DFT results

Compound, Symmetry, Method, G_H [GPa], Aggregate Young's modulus Y (VRH) [GPa], Highest Γ-point phonon frequency of the simulation cell [cm-1], ΔE_mix vs. I41md NbP and I41md TaP [meV/atom], Poisson's ratio (Voigt–Reuss–Hill average), Polycrystalline longitudinal elastic wave velocity v_l [km s⁻¹]
ordered Ta0.25Nb0.75P, C2, PET-MAD-S 1.6 (machine-learned potential), 97.82, 246.2, 373.4, -0.965, 0.259, 6.284